transition-state theory on rev-vdW-DF2//r2SCAN+rVV10 run on otherwise saturated Cl/Si(001)-(2×1) surface, reaction GeH3Cl(g) → GeH3* + Cl* (dissociative adsorption) at the two atoms of one dimer (bare Si and bare Si), 2.36 nm² cell (remark: r2SCAN+rVV10 missed its lab check on barriers) finished: decadic logarithm of the rate of passage over the barrier (s⁻¹ per empty site) starting from gas at 1 Torr and 1000 °C = 4.5, decadic logarithm of the unimolecular rate constant (s⁻¹) for reaction of the adsorbed complex at 400 °C = 11.5, decadic logarithm of the unimolecular rate constant (s⁻¹) for reaction of the adsorbed complex at 600 °C = 11.8, decadic logarithm of the unimolecular rate constant (s⁻¹) for reaction of the adsorbed complex at 800 °C = 12.0, decadic logarithm of the unimolecular rate constant (s⁻¹) for reaction of the adsorbed complex at 1000 °C = 12.1
transition-state theory on rev-vdW-DF2//r2SCAN+rVV10 run on amorphous SiO2 with 4.1 F per nm², etch step (*O)SiF3 + CHF3(g) → *OCHF2 + SiF4(g) (CHF3 breaking the last Si-O back bond; once the site has reacted with 1 HF), at the Si that starts bonded to F at 1.56, F at 1.57, F at 1.57 and O at 1.61 Å, whose 1.61 Å bond breaks, 1.45 nm² cell (remark: r2SCAN+rVV10 missed its lab check on barriers; one patch of a glass that a learned potential made; one site of one small amorphous model; the surface is metastable, as it has a lower form) finished: log base 10 of the number of barrier crossings per second per open site from the gas at 25 °C and 1 Torr = -37.4, log base 10 of the number of barrier crossings per second per open site from the gas at 250 °C and 1 Torr = -21.0, log base 10 of the number of barrier crossings per second per open site from the gas at 600 °C and 1 Torr = -12.1, decadic logarithm of the barrier-crossing rate constant in s⁻¹ from the adsorbed state at 25 °C = -27.8